DFT results

reaction Ru(chd)* → Ru* + chd* on Ru(10-11), chd: 1,3-cyclohexadiene
functional: r2SCAN+rVV10//rev-vdW-DF2
remark: this method puts whole depositions too far uphill
Δ_rE for separately adsorbed species: -0.22 eV

CH2CO* → CH2* + CO* on Mo(111)
functional: r2SCAN+rVV10//rev-vdW-DF2
remark: not checked against measurements
Δ_rE for separately adsorbed species: 0.03 eV